compound	space group	case	theory	result	expt.
Ca2IrIn8	P4/mmm	(113) facet	r²SCAN	specific surface energy 0.7 J/m^2	-
Ag2HgSiTe3Se	Cm	-	r²SCAN+rVV10	formation enthalpy -0.1 eV/atom	-
KAgSe2	Pmmm	-	r²SCAN+rVV10	formation enthalpy -0.6 eV/atom	-
RuTaO4	I41md	-	r²SCAN	formation enthalpy -2.2 eV/atom	-
RbGeH	P21/m	-	r²SCAN	net magnetization 0.0 μB/atom	-
Ca2PtSi2	Immm	-	r²SCAN	shear modulus 52 GPa; Young's modulus 129 GPa	-
V3Te	Pm-3n	-	r²SCAN+DMFT at 600 K with a fixed double counting, paramagnetic	paramagnetic DMFT band gap 0.0 eV; mass enhancement m*/m from DFT+DMFT 1.24; coefficient of the T-linear electronic heat capacity per formula unit in DMFT 7.2 mJ/(mol K²); maximum root-mean-square z component of the instantaneous local moment in DMFT 1.85 μ_B; largest screened local moment along one axis from paramagnetic DMFT 0.12 μ_B	-
Cu2TcI6	R-3	-	HSE06	computed VBM–CBM gap 1.2 eV	-
Ag2I3Br	P-1	-	HSE06	computed smallest direct band-gap energy Eg,dir 1.74 eV	-
chalcopyrite Ga2SbAs	-	-	r²SCAN+rVV10	B0 64 GPa	-
hexagonal Mn5Si3	P63/mcm	-	r²SCAN, harmonic	lowest Γ-point optical phonon frequency (r2SCAN, negative if imaginary) 99 cm^-1; maximum Γ-point phonon frequency ω_max (r²SCAN, no non-analytic term correction) 444 cm^-1; DFT (r2SCAN) frequency of the lowest-lying period-doubling lattice mode (imaginary taken as negative) 81 cm^-1; most negative vibrational frequency with the r2SCAN meta-GGA (0 if all frequencies are real) 0 cm^-1; maximum phonon frequency (r2SCAN) 444 cm^-1; first moment of the normalized r2SCAN phonon density of states 253 cm^-1	-
RaSiO3	P-1	-	r²SCAN	B0 62 GPa	-
TlCu3S2	C2/m	-	r²SCAN	crystallographic density Dx 7.07 g/cc; formation energy ΔEcp relative to the most competing phases 9 meV per atom; cohesive energy (E_coh) 3.57 eV/atom	-
Ti5Co	Cmcm	-	r²SCAN	B0 131 GPa	-
2H-MoTe2	P63/mmc	light: 520, lifetime: 1, gap: G0W0, bands: semilocal	G₀W₀@r²SCAN, with r²SCAN's spin-orbit correction	computed energy gap of the cell's light-absorbing material 1.05 eV	band gap = 1.0 eV (single crystal, resistivity versus temperature)
Mg2Cd3TeS4	C2	-	r²SCAN	net magnetization 0.0 μB/atom	-